Calculated properties

| Crystal | Symmetry | lab value | Theory | Result |
|---|---|---|---|---|
| Pt3Ge | I4/mcm, tetragonal | - | r²SCAN | net spin moment 0.00 μ_B/atom |
| tungsten thiotetrachloride | P-1, triclinic | - | HSE06 | calculated direct band gap 2.81 eV |
| Li3HSe | Pm-3m | - | HSE06 | calculated bandgap 4.46 eV |
| cesium borohydride | F-43m, cubic | - | HSE06 | calculated bandgap 6.91 eV |
| Sr3PbSe4 | I4/mmm | - | r²SCAN+rVV10 | VB1–VB2 splitting at the VBM 0.88 eV; smallest vertical gap to the next band up among states near the conduction band edge 0.08 eV; minimum energy spacing between the highest and second-highest valence bands near the band edge 0.80 eV; splitting between the spin-up and spin-down conduction band minima 0.00 eV; splitting between the spin-up and spin-down valence band maxima 0.00 eV; average effective mass of the heavier carrier 0.29 m₀ |
| beryllium titanate | R-3c, rhombohedral | - | r²SCAN | hydrostatic bulk modulus 232 GPa; frequency of the highest optical mode at q = 0 neglecting LO–TO splitting 899 1/cm |
| Zr5AlPb3 | P6_3/mcm, hexagonal | - | PBEsol, quasi-harmonic to first order | PBEsol mean coefficient of linear thermal expansion (CLTE) between 300 and 1000 K 10.2 ppm/K; average linear thermal expansion coefficient at 300 K (PBEsol) 9.7 ppm/K; PBEsol Grüneisen parameter γ at 300 K 1.69; PBEsol temperature derivative of pressure at constant volume at 300 K 3.12 MPa/K |
| SbAsO3 | Pbca, orthorhombic | - | r²SCAN+rVV10 | density 5.01 g/cm³; energy relative to competing phases 32 meV atom⁻¹; cohesive energy E_c 4.24 eV atom⁻¹ |
| K2TiCl6 | I4/m | K2TiCl6 (Fm-3m): density 2.4 g/cm³ (298 K) | r²SCAN+rVV10 | density 2.47 g/cm³; energy relative to competing phases -81 meV atom⁻¹; cohesive energy E_c 3.78 eV atom⁻¹ |
| InGa3SeS3 | P3m1, trigonal | - | rev-vdW-DF2 | density 4.34 g/cm³; energy relative to competing phases 35 meV atom⁻¹ |
| PON | Cc | - | HSE06 | ion-clamped dielectric constant 2.91; lowest zone-centre optical mode frequency 213 1/cm; max. Gamma-point phonon frequency (incl. LO/TO splitting) 1520 1/cm |
| CaAl2Te4 | I422, tetragonal | - | r²SCAN+rVV10 | calculated bandgap 1.74 eV |
| Hf3Mo3SiAs2 | P-62m, hexagonal | - | r²SCAN | ΔH_f -0.78 eV atom⁻¹ |
| cubic cesium perchlorate | - | CsClO4 (Pnma): density 3.327 g/cm³ (298 K) | r²SCAN | density 3.14 g/cm³; energy relative to competing phases 32 meV atom⁻¹; cohesive energy E_c 2.96 eV atom⁻¹ |
| In(NO2)Cl2 | Cmcm, orthorhombic | - | HSE06 | calculated bandgap 4.55 eV |
| Cs2SeI6 | Fm-3m, cubic | - | derived from G0W0@r²SCAN (with r²SCAN's spin-orbit coupling added) | calculated absolute deviation of the G0W0 bandgap with spin-orbit coupling from 1.7 eV 0.12 eV |